cubic gallium arsenide (110)/cubic gallium phosphide (110) interface; r2SCAN+rVV10 with dielectric-dependent hybrid r2SCAN band edges (remark: this method missed its lab check); CBO (GaAs relative to GaP): -0.38 eV
F_i at the In0.25Ga0.75N/GaN(0001) heterointerface, sheet concentration of 2.85×10¹⁴ atoms/cm²; hybrid DFT (HSE06); energy of an interstitial in GaN away from the interface, relative to the main interface site: 0.62 eV; interfacial interstitial energy relative to the main interface site: 0.00 eV; energy of an interstitial in In0.25Ga0.75N away from the interface, relative to the main interface site: -0.03 eV
film of cubic zirconium nitride (100) on orthorhombic zirconium monosilicide (111); r2SCAN+rVV10; work of interfacial separation: 2.14 J/m²; shortest interatomic distance across the interface: 2.41 angstrom; ΔΦ (ZrN relative to ZrSi): -2.04 eV
Pa-3 CuS2(100) on R-3 In6WO12(11-20); r2SCAN+rVV10 (remark: this method failed a lab check: work of separation); work of interfacial separation: 0.57 J/m²